Computed values

[HSE] GaGeSe (R-3m) (remark: or more): hole mass in HSE06, in the heaviest direction = 50 mₑ
[HSE] BaAgTeF (P4/nmm) (remark: or more): hole mass in HSE06, in the heaviest direction = 50 mₑ
[HSE] In5As3Se3 (Pmm2) (remark: or more): hole mass in HSE06, in the heaviest direction = 50 mₑ